Simulation summary

cesium magnesium ferrocyanide (Cs2MgFe(CN)6) in Fm-3m, #225 (NSP calculation) was studied in r2SCAN+rVV10, where its ΔE_f equals -0.43 eV atom⁻¹.

Within r2SCAN, Be2YbP2 in P-3m1, #164 (NSP calculation) is found to have a ΔE_f of -0.90 eV atom⁻¹.